Task: estimate the vdW-DF2 result for FeCo2Pt4Ni (P2/m, monoclinic).
Answer: density of states within about 0.2 eV of the Fermi level 1.195 states/eV per atom, spin polarisation near the Fermi level -50.74 % and largest spin moment on one atom 2.751 μB

Task: estimate the WC result for Cs2GeBr4 (I4/mmm, tetragonal).
Answer: theoretical band gap 1.1 eV

Q: What does DFT-r2SCAN give for KIBr6 (P-1, triclinic) (remark: doubtful)?
A: The electron effective mass is 0.95 electron masses.

Q: What does DFT (LDA) give for PtCo5 (P-62m, hexagonal)?
A: The magnetic moment is 1.4 μB per atom.

Task: estimate the r2SCAN+rVV10 result for MoTiTe4 (P-6m2, hexagonal).
Answer: formation energy -0.5 eV per atom

Q: What does optB86b-vdW give for Sr2InAg4Ga3 (P-4m2, tetragonal)?
A: The volume is 23 Å³ per atom.

Task: estimate the r2SCAN+D3(BJ) result for InBi (P-6m2) (+2% uniaxial strain along [0001]) (remark: doubtful: the k-mesh, or the interpolation on it, may be too coarse).
Answer: density of states within about 0.2 eV of the Fermi level 0.498 states/eV per atom, energy relative to the unstrained cell 0.773 meV/atom and uniaxial stress, positive in tension 1.426 GPa

Task: estimate the DFT-r2SCAN result for SrSn3Ti4O12 (Amm2, orthorhombic) (uniaxially strained by -1.5% along [010]).
Answer: longest distance from Sn to its first shell of neighbours 2.360 Å and mean transverse strain 0.828 %